Computed values

We ran rev-vdW-DF2 on the band of the S-H stretch of hydrogen-bonded SH2 bonded to Zn (the higher in wavenumber of 2 such; one mode per cell) at the reacting site before the step S-H* + HfCl4 → S-HfCl3* + HCl on zinc-blende ZnS(110), with one H2S for each top Zn, a third of them split into SH and H (1.2 nm² cell) (remark: not checked against measurements) and found that its infrared intensity I⊥ (per cell, field perpendicular to the surface plane) is 36 km/mol.

When an excess oxygen atom in a-Mo36Si18N46 (in one cell, at the most stable site, with nearby atoms Si 1.67, Mo 2.14, Mo 2.16, Mo 2.46 Å away, without zero-point energy) is calculated with PBEsol on rescaled r2SCAN geometries (remark: not checked against measurements; a most stable site has a host atom moved to another place, and a lower one may have been missed; a learned potential made the glass), the solution energy per atom at the most stable site relative to triplet O2 gas is -3.43 eV.

We ran r2SCAN with half a core hole on an O atom (neighbours Ga at 1.90 Å (which has 6 O), Ga at 1.93 Å (5 O), In at 2.10 Å (6 O)) in In-Ga-Zn oxide (amorphous, 2:3:1 metal atomic ratio) (quenched sample no. 2, free of defects, convolved with a 1 eV broadening function, energies calibrated on the observed peak of ZnO) (remark: such values missed their lab check; a learned potential made the glass) and found that its O K-edge absorption onset at a cross section of 0.25 Mb is 531.43 eV, its spectral centroid Ec of the oxygen K-edge absorption in the range 528 to 548 eV is 539.26 eV, its X-ray absorption peak energy Ep (O K edge, 1st of 4 peaks) is 532.8 eV, its O K-edge absorption peak energy (2nd of 4 peaks) is 534.9 eV, its position of the 3rd of 4 oxygen K-edge X-ray absorption peaks is 540.3 eV and its O K-edge XAS peak position (4th of 4 peaks) is 542.1 eV.

When an F atom (bonded to C, and to Ti of the surface) of intact adsorbed CF3 on clean (001)-oriented C54 TiSi2 surface (θ = 0.64 nm⁻²) is calculated with r2SCAN+rVV10 (remark: the thin slab distorts; the surface is metastable, as it has a lower form), the d(F–C) is 1.46 Å, the interatomic distance of the F-Ti bond (adsorbate to substrate) is 2.24 Å and the z coordinate relative to the highest non-hydrogen atom of the slab without adsorbate is 2.0 Å.

When the surface step Si3H8* + F* → SiH3SiH2SiH2* + HF* on the Mo/Si-terminated (110) surface of tetragonal MoSi2 is calculated with r2SCAN+rVV10//rev-vdW-DF2 (remark: not checked against measurements; an adsorbate has partly split; a bond is so stretched that an adsorbate may be little more than its pieces), the energy of reaction with all species adsorbed separately is 0.71 eV.

We ran harmonic transition-state theory on RPBE//rev-vdW-DF2 on the reaction Ru(acac)* → Ru(CH3C(O)CHC(CH2)O)* + H* on Al/Ru-terminated RuAl(110) (acac: acetylacetonate) and found that its log10 of the forward rate constant in s⁻¹ at 200 °C is 9.0, its log10 of the forward rate constant in s⁻¹ at 300 °C is 9.6, its log10 of the forward rate constant in s⁻¹ at 400 °C is 10.0 and its 300 °C reverse rate constant per site at unit coverages, log10(k/s⁻¹) is 6.8.

We ran r2SCAN+rVV10 with HSE06 band edges on a Cr atom occupying a Cd lattice site (Cr(Cd)) in CdTe (remark: spin-orbit coupling matters here, and is left out; less sure for a partly filled d or f shell; this method missed its lab check) and found that its trap level Et − Ev (+1/0) is 0.39 eV, its trap depth Ec − Et (+1/0) is 1.18 eV, its trap level Et − Ev (0/−1) is 1.25 eV and its trap depth Ec − Et (0/−1) is 0.32 eV. Experimentally, CdTe (F-43m) has a defect level above the valence band of 1.3 eV (for Cr, single acceptor (0/-)).

We ran PBEsol on the band of the antisymmetric Si-C stretch of C bonded to four Si (mixed with the rock of SiH2 bonded to C and Cl; the higher in wavenumber of 2 such; one mode per cell) at the reacting site after the step SiH2Cl2(g) → SiH2Cl* + Cl* (at the two atoms of one dimer (bare Si and bare C)) on otherwise H-covered Si(001)-2×1 (2.4 nm² cell) (remark: not checked against measurements; the product may have lower forms) and found that its infrared intensity I⊥ (per cell, field perpendicular to the surface plane) is 0.1 km/mol.

When the nonpolar orthorhombic Pbcn polymorph of HfO2 at cation fractions of 6.25% Ba and 12.5% Ta (no applied stress, one SQS realization with cell contents Hf26Ta4Ba2O64) is calculated with r2SCAN+rVV10, the average QTAIM atomic charge of Ta is 3.04 e, the average QTAIM atomic charge of Hf is 2.73 e, the average QTAIM atomic charge of Ba is 1.57 e and the average QTAIM atomic charge of O is -1.35 e.

When an O atom (bonded to 1 In, 1 Ga and 2 Zn; 3.88 Å from the defect) at an O vacancy holding one H (charge -1; as H on metal; the missing O was bonded to 1 Ga and 3 Zn; nearest metals Ga at 1.8 Å, Zn at 2.0 Å, Zn at 2.0 Å, Zn at 2.6 Å and In at 3.3 Å) in In-Ga-Zn oxide (amorphous, 1:3:6 metal atomic ratio) is calculated with r²SCAN (remark: not checked against measurements; a learned potential made the glass; it may ionize in a larger cell; metals trap two of the electrons, and in HSE06 such forms are almost never as stable as charge +1; without the cell's charged background, about 0.2 eV higher per unit of positive charge; with the core hole its sign may differ), the O 1s binding energy shift without final-state effects, relative to the O average in the defect-free film is 0.01 eV and the change in the atom's initial-state O 1s binding energy on introducing the defect is 0.03 eV.

We ran r²SCAN on a Ga atom occupying a Rh lattice site (Ga(Rh)) in RhAl [Pm-3m, #221] and found that its Bader charge on Ga is -0.76 e, its magnetic moment on the Ga atom is 0 μB, its relaxation volume is 4.5 Å³, its shortest gallium-aluminum distance is 2.63 Å and its shortest gallium-rhodium distance is 2.97 Å.

We ran PBEsol on the band of the bend of OH bonded to Ga and In (the highest in wavenumber of 4 such; one mode per cell) at the reacting site after the step O-H* + WF6 → O-WF5* + HF on amorphous InGaZnO4 with 6.9 OH/nm² (supercell cross-section 1.2 nm²) (remark: not checked against measurements; one small patch, and a learned potential made the glass; the product may have lower forms) and found that its infrared intensity I⊥ (per cell, field perpendicular to the surface plane) is 3.4 km/mol.

When an ordered monolayer of the silanetriol C4H12O3Si (O-H* + R-Si(OH)3 → O-Si(OH)2R* + H2O, R = butyl) on hydroxylated monoclinic ZrO2(-111) with 4.5 bridging OH per nm² (molecular coverage 2.25 nm⁻², 1 per periodic cell) is calculated with optB88-vdW on rev-vdW-DF2 geometries (remark: not checked against measurements; the silanes aren't cross-linked; protons moved, so the layer isn't quite the equation's product; includes a rearrangement of the surface), the grafting energy per molecule from the vapour onto the ungrafted surface (favourable when negative) is -1.94 eV.

We ran HSE06-D3(BJ)//r2SCAN+rVV10 on the reaction Ge-H* + SiH2(NEt2)2 → Ge-SiH2(NEt2)* + HNEt2 (ligand exchange on a hydrogen-ended surface) on Ge(100)-(2×1), with one H on each dimer atom (1.28 nm² cell) (remark: not checked against measurements) and found that its ΔE_ads before reaction (negative if bound) is -0.79 eV, its reaction energy after desorption of the gaseous product, relative to the separated reactants is -0.32 eV, its E_rxn with the gaseous product still adsorbed, relative to the separated reactants is -0.63 eV and its desorption energy of the volatile product is 0.31 eV.

When In2O3 in the Ia-3 structure with 1.04% substitution of O by I (4.8×10²⁰ cm⁻³) (periodic dopants in charge state q = 0, undoped lattice parameters from r2SCAN, w/o SOC) is calculated with TASK on r2SCAN geometries (remark: not checked against measurements), the EF − EC is 0.758 eV.

When the band of the C-H stretch of CH bonded to two C and Ru (4 modes per cell) at the reacting site after the step O-H* + Ru(EtCp)(dmpd) → O-Ru(EtCp)* + Hdmpd (dmpd = 2,4-dimethylpentadienyl) on hydroxylated monoclinic HfO2(-111) with terminal and bridging OH densities of 2.3 and 2.3 nm⁻² respectively (supercell cross-section 1.3 nm²) is calculated with r2SCAN+rVV10 (remark: such values missed their lab check in r2SCAN+rVV10; the product may have lower forms), the position of the band's lowest-lying mode in the harmonic approximation is 3170 cm-1 and the highest harmonic normal-mode frequency within the band is 3220 cm-1.